Calculated properties

[r2SCAN+SOC] LuAg4(110) surface [I4/m], 9.4 Å film: DOS within ~0.2 eV of E_F = 0.391 states/eV per atom
[GGA-PBEsol] WTi2VC4(010) surface [C2/m], 7.5 Å film: DOS within ~0.2 eV of E_F = 0.457 states/eV per atom
[HSE] Ru2RhCo3 [P3m1]: DOS within ~0.2 eV of E_F = 0.500 states/eV per atom, spin polarisation in the vicinity of the Fermi level = -2.02 %, maximum site-projected spin moment = 2.243 μ_B
[r2SCAN+SOC] HfTa4Ir5(110) surface [P4/mmm], 8.1 Å film: DOS within ~0.2 eV of E_F = 0.823 states/eV per atom